crystal, theory, remark, result
non-crystalline Hf0.59Y0.31Ta0.1O1.9, r²SCAN+rVV10, a learned potential made the glass; this method failed its lab check; its conductivities tend to be low, Allen-Feldman thermal conductivity (100 K) 0.421 W/(m K); Allen-Feldman thermal conductivity (150 K) 0.579 W/(m K); Allen-Feldman thermal conductivity (200 K) 0.696 W/(m K); Allen-Feldman thermal conductivity (250 K) 0.780 W/(m K); Allen-Feldman thermal conductivity (400 K) 0.912 W/(m K); Allen-Feldman thermal conductivity (500 K) 0.953 W/(m K)
glassy Ga0.37Zn0.29Sn0.21Al0.13Ox, r²SCAN+rVV10, a learned potential made the glass; this method failed its lab check; its conductivities tend to be low, Allen-Feldman thermal conductivity (600 K) 0.907 W/(m K)
amorphous C95H5 at 3.186 g/cm³, r²SCAN+rVV10, a learned potential made the glass; the glass is under strong stress; this method failed its lab check; its conductivities tend to be low, Allen-Feldman thermal conductivity (100 K) 0.444 W/(m K); Allen-Feldman thermal conductivity (150 K) 0.908 W/(m K); Allen-Feldman thermal conductivity (200 K) 1.42 W/(m K); Allen-Feldman thermal conductivity (250 K) 1.90 W/(m K); Allen-Feldman thermal conductivity (400 K) 3.02 W/(m K); Allen-Feldman thermal conductivity (500 K) 3.47 W/(m K)
non-crystalline Ta0.48Hf0.26Al0.15Nb0.11O2.22, r²SCAN+rVV10, a learned potential made the glass; this method failed its lab check; its conductivities tend to be low, Allen-Feldman thermal conductivity (600 K) 0.838 W/(m K)
non-crystalline silicon zirconium lanthanum oxynitride (Si0.66Zr0.19La0.15O1.497N0.285), r²SCAN+rVV10, a learned potential made the glass; this method failed its lab check; its conductivities tend to be low, Allen-Feldman thermal conductivity (600 K) 0.898 W/(m K)
non-crystalline Te0.45Ge0.4Se0.15, r²SCAN+rVV10, a learned potential made the glass; this method failed its lab check; its conductivities tend to be low, Allen-Feldman thermal conductivity (600 K) 0.149 W/(m K)
non-crystalline Te0.78Sn0.15Se0.07, r²SCAN+rVV10, a learned potential made the glass; this method failed its lab check; its conductivities tend to be low, Allen-Feldman thermal conductivity (600 K) 0.145 W/(m K)
amorphous Ge10As5Se45Te40, r²SCAN+rVV10, a learned potential made the glass; this method failed its lab check; its conductivities tend to be low, Allen-Feldman thermal conductivity (600 K) 0.128 W/(m K)
"non-crystalline O-Zn-Sn (28.6 at.% Zn and 14.3 at.% Sn, balance O)", r²SCAN+rVV10, a learned potential made the glass; this method failed its lab check; its conductivities tend to be low, Allen-Feldman thermal conductivity (600 K) 0.906 W/(m K)
amorphous Si42Ge27Te31, r²SCAN+rVV10, a learned potential made the glass; this method failed its lab check; its conductivities tend to be low, Allen-Feldman thermal conductivity (100 K) 0.157 W/(m K); Allen-Feldman thermal conductivity (150 K) 0.173 W/(m K); Allen-Feldman thermal conductivity (200 K) 0.181 W/(m K); Allen-Feldman thermal conductivity (250 K) 0.185 W/(m K); Allen-Feldman thermal conductivity (400 K) 0.191 W/(m K); Allen-Feldman thermal conductivity (500 K) 0.192 W/(m K)
non-crystalline Hf0.37La0.31Al0.25Ta0.07O1.75, r²SCAN+rVV10, a learned potential made the glass; this method failed its lab check; its conductivities tend to be low, Allen-Feldman thermal conductivity (600 K) 0.873 W/(m K)
non-crystalline Hf0.51La0.37Ti0.12O1.81, r²SCAN+rVV10, a learned potential made the glass; this method failed its lab check; its conductivities tend to be low, Allen-Feldman thermal conductivity (100 K) 0.401 W/(m K); Allen-Feldman thermal conductivity (150 K) 0.542 W/(m K); Allen-Feldman thermal conductivity (200 K) 0.645 W/(m K); Allen-Feldman thermal conductivity (250 K) 0.717 W/(m K); Allen-Feldman thermal conductivity (400 K) 0.831 W/(m K); Allen-Feldman thermal conductivity (500 K) 0.865 W/(m K)
non-crystalline Si0.89P0.11O2.06, r²SCAN+rVV10, a learned potential made the glass; this method failed its lab check; its conductivities tend to be low, Allen-Feldman thermal conductivity (600 K) 1.13 W/(m K)
non-crystalline InGaZnOx (In:Ga:Zn = 61:32:7), r²SCAN+rVV10, a learned potential made the glass; this method failed its lab check; its conductivities tend to be low, Allen-Feldman thermal conductivity (100 K) 0.442 W/(m K); Allen-Feldman thermal conductivity (150 K) 0.578 W/(m K); Allen-Feldman thermal conductivity (200 K) 0.671 W/(m K); Allen-Feldman thermal conductivity (250 K) 0.733 W/(m K); Allen-Feldman thermal conductivity (400 K) 0.829 W/(m K); Allen-Feldman thermal conductivity (500 K) 0.857 W/(m K)
Si38C38H24 glass (2.109 g/cm3), r²SCAN+rVV10, a learned potential made the glass; this method failed its lab check; its conductivities tend to be low, Allen-Feldman thermal conductivity (100 K) 0.350 W/(m K); Allen-Feldman thermal conductivity (150 K) 0.533 W/(m K); Allen-Feldman thermal conductivity (200 K) 0.664 W/(m K); Allen-Feldman thermal conductivity (250 K) 0.758 W/(m K); Allen-Feldman thermal conductivity (400 K) 0.912 W/(m K); Allen-Feldman thermal conductivity (500 K) 0.962 W/(m K)
non-crystalline zirconium hafnium oxide (Hf/(Zr+Hf) = 0.41), r²SCAN+rVV10, a learned potential made the glass; this method failed its lab check; its conductivities tend to be low, Allen-Feldman thermal conductivity (600 K) 1.11 W/(m K)
non-crystalline Se0.53Ge0.28S0.19, r²SCAN+rVV10, a learned potential made the glass; this method failed its lab check; its conductivities tend to be low, Allen-Feldman thermal conductivity (100 K) 0.126 W/(m K); Allen-Feldman thermal conductivity (150 K) 0.135 W/(m K); Allen-Feldman thermal conductivity (200 K) 0.140 W/(m K); Allen-Feldman thermal conductivity (250 K) 0.142 W/(m K); Allen-Feldman thermal conductivity (400 K) 0.145 W/(m K); Allen-Feldman thermal conductivity (500 K) 0.145 W/(m K)
amorphous Si53Al47 oxynitride with 25% N, r²SCAN+rVV10, a learned potential made the glass; this method failed its lab check; its conductivities tend to be low, Allen-Feldman thermal conductivity (600 K) 1.45 W/(m K)
non-crystalline C0.61B0.24N0.15 (density 3.048 g/cm³), r²SCAN+rVV10, a learned potential made the glass; the glass is under strong stress; this method failed its lab check; its conductivities tend to be low, Allen-Feldman thermal conductivity (100 K) 0.452 W/(m K); Allen-Feldman thermal conductivity (150 K) 0.887 W/(m K); Allen-Feldman thermal conductivity (200 K) 1.34 W/(m K); Allen-Feldman thermal conductivity (250 K) 1.76 W/(m K); Allen-Feldman thermal conductivity (400 K) 2.64 W/(m K); Allen-Feldman thermal conductivity (500 K) 2.99 W/(m K)
non-crystalline Te0.5S0.38As0.12, r²SCAN+rVV10, a learned potential made the glass; this method failed its lab check; its conductivities tend to be low, Allen-Feldman thermal conductivity (100 K) 0.129 W/(m K); Allen-Feldman thermal conductivity (150 K) 0.135 W/(m K); Allen-Feldman thermal conductivity (200 K) 0.138 W/(m K); Allen-Feldman thermal conductivity (250 K) 0.139 W/(m K); Allen-Feldman thermal conductivity (400 K) 0.140 W/(m K); Allen-Feldman thermal conductivity (500 K) 0.141 W/(m K)
non-crystalline Sb0.42Se0.39As0.19, r²SCAN+rVV10, a learned potential made the glass; this method failed its lab check; its conductivities tend to be low, Allen-Feldman thermal conductivity (600 K) 0.171 W/(m K)
glassy Zr0.64Y0.36Ox, r²SCAN+rVV10, a learned potential made the glass; this method failed its lab check; its conductivities tend to be low, Allen-Feldman thermal conductivity (100 K) 0.508 W/(m K); Allen-Feldman thermal conductivity (150 K) 0.714 W/(m K); Allen-Feldman thermal conductivity (200 K) 0.855 W/(m K); Allen-Feldman thermal conductivity (250 K) 0.951 W/(m K); Allen-Feldman thermal conductivity (400 K) 1.09 W/(m K); Allen-Feldman thermal conductivity (500 K) 1.14 W/(m K)
non-crystalline Ge0.39Te0.39As0.22, r²SCAN+rVV10, a learned potential made the glass; this method failed its lab check; its conductivities tend to be low, Allen-Feldman thermal conductivity (100 K) 0.148 W/(m K); Allen-Feldman thermal conductivity (150 K) 0.156 W/(m K); Allen-Feldman thermal conductivity (200 K) 0.159 W/(m K); Allen-Feldman thermal conductivity (250 K) 0.160 W/(m K); Allen-Feldman thermal conductivity (400 K) 0.162 W/(m K); Allen-Feldman thermal conductivity (500 K) 0.163 W/(m K)
amorphous Si65Ca24Al11 oxynitride with 37% N, r²SCAN+rVV10, a learned potential made the glass; this method failed its lab check; its conductivities tend to be low, Allen-Feldman thermal conductivity (100 K) 0.451 W/(m K); Allen-Feldman thermal conductivity (150 K) 0.662 W/(m K); Allen-Feldman thermal conductivity (200 K) 0.812 W/(m K); Allen-Feldman thermal conductivity (250 K) 0.920 W/(m K); Allen-Feldman thermal conductivity (400 K) 1.11 W/(m K); Allen-Feldman thermal conductivity (500 K) 1.17 W/(m K)
non-crystalline Hf0.8La0.2O1.9, r²SCAN+rVV10, a learned potential made the glass; this method failed its lab check; its conductivities tend to be low, Allen-Feldman thermal conductivity (600 K) 0.922 W/(m K)
non-crystalline hafnium lanthanum oxynitride (Hf0.54La0.46O1.018N0.501), r²SCAN+rVV10, a learned potential made the glass; this method failed its lab check; its conductivities tend to be low, Allen-Feldman thermal conductivity (600 K) 0.804 W/(m K)
non-crystalline Te0.65Sb0.35, r²SCAN+rVV10, a learned potential made the glass; this method failed its lab check; its conductivities tend to be low, Allen-Feldman thermal conductivity (600 K) 0.165 W/(m K)
amorphous Ge6Se74Te20, r²SCAN+rVV10, a learned potential made the glass; this method failed its lab check; its conductivities tend to be low, Allen-Feldman thermal conductivity (100 K) 0.129 W/(m K); Allen-Feldman thermal conductivity (150 K) 0.134 W/(m K); Allen-Feldman thermal conductivity (200 K) 0.136 W/(m K); Allen-Feldman thermal conductivity (250 K) 0.137 W/(m K); Allen-Feldman thermal conductivity (400 K) 0.138 W/(m K); Allen-Feldman thermal conductivity (500 K) 0.138 W/(m K)
amorphous Sb18As8Te47Se27, r²SCAN+rVV10, a learned potential made the glass; this method failed its lab check; its conductivities tend to be low, Allen-Feldman thermal conductivity (100 K) 0.135 W/(m K); Allen-Feldman thermal conductivity (150 K) 0.140 W/(m K); Allen-Feldman thermal conductivity (200 K) 0.142 W/(m K); Allen-Feldman thermal conductivity (250 K) 0.143 W/(m K); Allen-Feldman thermal conductivity (400 K) 0.144 W/(m K); Allen-Feldman thermal conductivity (500 K) 0.145 W/(m K)
non-crystalline aluminum hafnium oxynitride (Al0.55Hf0.45O0.757N0.645), r²SCAN+rVV10, a learned potential made the glass; this method failed its lab check; its conductivities tend to be low, Allen-Feldman thermal conductivity (100 K) 0.348 W/(m K); Allen-Feldman thermal conductivity (150 K) 0.516 W/(m K); Allen-Feldman thermal conductivity (200 K) 0.651 W/(m K); Allen-Feldman thermal conductivity (250 K) 0.755 W/(m K); Allen-Feldman thermal conductivity (400 K) 0.936 W/(m K); Allen-Feldman thermal conductivity (500 K) 0.995 W/(m K)
non-crystalline hafnium aluminum silicon oxynitride (Hf0.5Al0.39Si0.11O1.475N0.22), r²SCAN+rVV10, a learned potential made the glass; this method failed its lab check; its conductivities tend to be low, Allen-Feldman thermal conductivity (100 K) 0.356 W/(m K); Allen-Feldman thermal conductivity (150 K) 0.519 W/(m K); Allen-Feldman thermal conductivity (200 K) 0.648 W/(m K); Allen-Feldman thermal conductivity (250 K) 0.745 W/(m K); Allen-Feldman thermal conductivity (400 K) 0.911 W/(m K); Allen-Feldman thermal conductivity (500 K) 0.965 W/(m K)
non-crystalline silicon zirconium magnesium oxynitride (Si0.57Zr0.22Mg0.21O1.659N0.087), r²SCAN+rVV10, a learned potential made the glass; this method failed its lab check; its conductivities tend to be low, Allen-Feldman thermal conductivity (100 K) 0.433 W/(m K); Allen-Feldman thermal conductivity (150 K) 0.610 W/(m K); Allen-Feldman thermal conductivity (200 K) 0.732 W/(m K); Allen-Feldman thermal conductivity (250 K) 0.819 W/(m K); Allen-Feldman thermal conductivity (400 K) 0.969 W/(m K); Allen-Feldman thermal conductivity (500 K) 1.02 W/(m K)